Calculated properties

[vdW-DF3-opt2] PbSi3CGe3 in #25: cell volume per atom = 20.5 Å³/atom
[SevenNet-0+D3(BJ) (machine-learned potential)] half-Heusler ZrPdGe in F-43m: cell volume per atom = 19.0 Å³/atom
[PBEsol] ordered YHg0.75Zn0.25 in #123, pressurized to 8 GPa: cell volume per atom = 21.8 Å³/atom
[MACE-MPA-0 (machine-learned potential)] CaRbSbI6 in #149: cell volume per atom = 51.1 Å³/atom
[PBEsol] La4Cr4SeS in C2/m (remark: not the ground state; doubtful): cell volume per atom = 22.4 Å³/atom
[r2SCAN] CaMg2Ni2 in I4/mmm: cell volume per atom = 18.9 Å³/atom
[LDA] Ga2In3AsSb4 in #160, uniaxial strain ∥ [0001]: -1.5%: cell volume per atom = 29.9 Å³/atom
[HSE06] Hg4PbSe5 in #44: cell volume per atom = 31.4 Å³/atom
[HSE06+D3(BJ)] Ga5InTe3Se3 in #8, uniaxial strain ∥ [010]: +2%: cell volume per atom = 27.0 Å³/atom
[r²SCAN+D3(BJ)] P2Se in P21/m, +0.75% biaxial strain in the (001) plane: cell volume per atom = 21.3 Å³/atom
[r2SCAN] V4Ta2CN2 in #5: cell volume per atom = 11.5 Å³/atom
[r²SCAN-L] Sc4AsN3 in Pm-3m: cell volume per atom = 13.8 Å³/atom
[HISS] TaV3Ga2C2 in P3m1: cell volume per atom = 12.1 Å³/atom
[OFR2] PbZnCd2Se2Te2 in Cm: cell volume per atom = 30.1 Å³/atom
[r2SCAN] Al5Pt4Ni in #123: cell volume per atom = 13.9 Å³/atom
[PET-OMAD-S (machine-learned potential)] RuY in #221: cell volume per atom = 18.9 Å³/atom
[r2SCAN] Zr2AgIn in Cmmm: cell volume per atom = 20.9 Å³/atom
[TM] ordered TiTa2.5Nb0.5 in #139: cell volume per atom = 17.6 Å³/atom
[PBEsol] AgScTe2 in #164: cell volume per atom = 25.1 Å³/atom
[LDA] TiZr2SSe5 in #8: cell volume per atom = 22.1 Å³/atom
[PBEsol] Ta3Pd in Cmmm: cell volume per atom = 16.8 Å³/atom
[mBEEF] HfNiCuAl in F-43m: cell volume per atom = 13.9 Å³/atom
[PBEsol] BiSb3Nb4O16 in P1 (remark: doubtful: the cell isn't fully relaxed): cell volume per atom = 13.5 Å³/atom
[HSE06] HfZr2TiO8 in I-42m, +1% biaxial strain in the (001) plane: cell volume per atom = 11.1 Å³/atom
[vdW-DF2] Si3C in R3m: cell volume per atom = 15.9 Å³/atom
[PET-OMat-S (machine-learned potential)] Co2IrNb in #123, +0.8% equibiaxial strain in (110): cell volume per atom = 13.4 Å³/atom
[PET-MAD-S 1.6 (machine-learned potential)] Ac2PH2Br in P-3m1: cell volume per atom = 22.4 Å³/atom
[HSE06] Au4Ru4MoTa3 in #44: cell volume per atom = 16.1 Å³/atom
[PBEsol] AgSiP in #160: cell volume per atom = 20.1 Å³/atom
[HISS] Sn2VTa in #107, pressurized to 2 GPa: cell volume per atom = 20.1 Å³/atom
[r2SCAN] Al2SrSi2O8 in #147: cell volume per atom = 13.7 Å³/atom
[OFR2] SnRaO3 in #221: cell volume per atom = 14.5 Å³/atom